Calculated properties

formula  symmetry  case  method  result
magnesium fluoride  -  film with its surfaces parallel to the (100) planes, film thickness ~9 Å  HSE06@PBE  calculated minimum direct band gap 8.712 eV
AsIn3NSb  P3m1  (11-20) surface plane, 8.3 Å thick film  DFT-PBE  calculated energy gap 0.3 eV